Computed values

crystal  space group  case  functional  result
tetragonal PbCuS2  P4/mmm, no. 123  -  MACE-MPA-0 (machine-learned potential)  bulk modulus B0 64 GPa
trigonal MoSi4C5  P3m1, no. 156  +0.8% uniaxial strain along [11-20]  PET-OMAD-S (machine-learned potential)  strain energy 0.780 meV atom⁻¹; uniaxial normal stress (compression negative) 2.795 GPa